Computed values

* amorphous Si3N4 with 4.3 NH2 and 4.3 NH per nm², reaction N-[C3H7Cl2Si]* + MoO2Cl2 → N-MoOCl2(O[C3H7Cl2Si])* at a full inhibitor layer of trichloro(propyl)silane (bound by Si(nPr)Cl3 + H* → SiC3H7Cl2* + HCl; 2.6 per nm²), less one molecule per cell,, 1.16 nm² cell: optB88-vdW//r²SCAN+rVV10 (remark: not checked against measurements; its edge-sharing tetrahedra may be unusually reactive; one patch of a glass that a learned potential made; the slab has a lower form) reaction energy (from the separated reactants to the adsorbed products) -0.45 eV
* CaIn in I4/mmm, r2SCAN structure: HSE06 mean Fermi velocity 7.94 ×10⁵ m/s
* amorphous indium gallium zinc oxide with an atomic ratio of In:Ga:Zn = 1:4:1, metal with a share of the trapped electrons at interstitial H (charge -1; with two electrons trapped on metals): LAK on r²SCAN geometries (remark: such values missed their lab check, which had only other elements; a learned potential made the glass; some sites may ionize in a larger cell; most sites include a lasting rearrangement of the glass; most sites are probably less stable than at charge +1) size of the quadrupole coupling C_Q of ¹¹⁵In (mean over 9 sites where that is In) 338 MHz, size of the quadrupole coupling C_Q of ¹¹⁵In (lowest of 9 sites where that is In) 175 MHz, size of the quadrupole coupling C_Q of ¹¹⁵In (highest of 9 sites where that is In) 505 MHz, scatter (1σ) of the size of the quadrupole coupling C_Q of ¹¹⁵In (over 9 sites where that is In) 98 MHz
* gaseous GeMe3(iPr), name: isopropyltrimethylgermane: binary-encounter-Bethe (BEB) theory on Hartree-Fock orbitals with an ωB97M-V threshold (remark: not checked against measurements) total electron-impact ionization cross section at 10 eV 0.127 Å², total electron-impact ionization cross section at 12 eV 0.689 Å², total electron-impact ionization cross section at 15 eV 2.27 Å², total electron-impact ionization cross section at 20 eV 7.04 Å², total electron-impact ionization cross section at 30 eV 13.9 Å², total electron-impact ionization cross section at 50 eV 19.4 Å²
* otherwise H-covered Ge(110), reaction Cl* + H* → HCl(g) (recombinative desorption) at two bonded surface atoms (Ge-Cl and Sn-H), 1.36 nm² cell: transition-state theory on HSE06-D3(BJ)//r²SCAN+rVV10 (remark: r2SCAN+rVV10 missed its lab check on barriers) log10 of the rate constant of crossing the barrier in s⁻¹ (300 °C) -2.5, log10 of the rate constant of crossing the barrier in s⁻¹ (400 °C) -0.2, log10 of the rate constant of crossing the barrier in s⁻¹ (500 °C) 1.6
* CuAu-I Ga0.5Al0.5As, substitutional chromium impurity at the aluminum site, ordered compound, μi set to the pure elements: HSE06 (remark: a hybrid suits this metal reservoir poorly; not checked against measurements) formation energy with Fermi level in mid gap 1.77 eV, most stable charge with Fermi level in mid gap -1 e, formation energy with Fermi level at valence band top (charge +1) 1.64 eV, formation energy with Fermi level at valence band top (charge 0) 1.87 eV, formation energy with Fermi level at valence band top (charge -1) 2.70 eV, formation energy with Fermi level at valence band top (charge -2) 4.51 eV
* interstitial H in amorphous Ga-Zn oxide (Ga:Zn = 1:2), charge +1, as a hydroxyl whose O is bonded to Ga at 1.88 Å, Zn at 1.96 Å, with the next O 1.67 Å from H: r2SCAN (remark: a learned potential made the glass; this method's wavenumbers just missed their lab check) harmonic O-H stretch wavenumber 3147 cm-1, O-H bond length 0.992 Å, Bader charge of H 0.62 e
* beta-gallium sesquioxide in #12, vacancy on the gallium sublattice, 4-fold O-coordinated Ga site, mean distance 1.84 Å, total magnetic moment 2 μB for q = -1 and 1 μB for q = -2, metastable configuration for q = -1: r2SCAN (remark: one charge is never the lowest (negative U); this method missed its lab check) transition level above valence band (-1/-2) 0.79 eV, transition level below conduction band (-1/-2) 2.23 eV
* the gas-phase dissociation SbH2(OMe) → SbH2 + OCH3: ωB97M-V//ωB97X-D3(BJ) (remark: not checked against measurements) bond dissociation energy at 0 K 2.65 eV
* aminated m-HfO2(001) (3.8 μ-NH2/nm², 3.8 μ-OH/nm²) + 7.6 adsorbed HCl/nm², 1.05 nm² surface cell: r²SCAN+rVV10 (remark: a rebuilt layer, which a real surface needn't reach; from a provisional projection; the starting surface has a lower form) mean H-N ICOHP (added H bonded to 1 N) -8.44 eV, mean H-N bond order ICOBI (added H bonded to 1 N) 0.80
* gaseous MoBr2, name: molybdenum dibromide: ωB97M-V//ωB97X-D3(BJ) (remark: not checked against measurements) vertical ionization energy 8.71 eV, adiabatic ionization energy 8.54 eV, vertical electron affinity 1.93 eV, adiabatic electron affinity 2.59 eV, anion vertical detachment energy 2.85 eV
* polar orthorhombic (Pca21) ZrO2 with Sc on 6.25% of the cation sites and compensating vacancies on 1.56% of the O sites, (001) film at +2% biaxial strain, one quasi-random Zr30Sc2O63 cell, uniform polarization reversal with oxygen crossing the cation planes, through Pbcm: PBEsol (remark: not checked against measurements) switching barrier 140.2 meV per formula unit, energy of the reversed state relative to the start, with the dopants left in place 1.8 meV per formula unit, spontaneous polarization (half the charge switched along c) 68.8 μC/cm²